Calculated properties

Mn4ZrHf in F-43m, uniaxial strain ∥ [110]: +1% by PBEsol -> net magnetic moment μ 0.45 Bohr magnetons per atom
RuRb4O4 in C2/m, shear strain of +2.25% between the [100] and [010] directions by HSE06 -> net magnetic moment μ 0.22 Bohr magnetons per atom